Calculated properties

## Ru(0001), with a quarter layer of O in hcp hollows (2×2), surface Ru atom (bonded to 9 Ru, and to Cl of the adsorbate; 1.2 Å below the adsorbate-free surface's top heavy atom; one of 4 alike) beside reacted WCl6 (split into Cl4W (on O and Ru) and 2 × Cl (on Ru)), coverage 0.99 per nm²
r2SCAN ΔSCF on r2SCAN+rVV10 geometries results
remark: its lab check passed, but had no case like this; other products may be lower
Ru 3d5/2 binding energy (referenced to the Fermi level, calibrated to one measured line): 279.58 eV
ΔBE(Ru 3d5/2) vs. the substrate peak: -0.42 eV
initial-state contribution to the Ru 3d5/2 core-level shift relative to the substrate peak: -0.38 eV
final-state term of ΔE$_{B}$(Ru 3d5/2) relative to the substrate peak: -0.04 eV